First-principles data

formula  system  theory  remark  (+1/0) charge transition level above the VBM of 4H-SiC [eV]  (0/-1) charge transition level above the VBM of 4H-SiC [eV]  (0/-2) charge transition level above the VBM of 4H-SiC [eV]  (-1/-2) charge transition level above the VBM of 4H-SiC [eV]
a Si dangling bond (backed by two C and one N) with As in place of the Si near the interface of nitrided SiO2 on 4H-SiC(11-20)  0.7 Å into the 4H-SiC from interface 2  HSE06  one site in one model; one charge is only metastable; this method missed its lab check  -0.04  4.03  3.91  3.80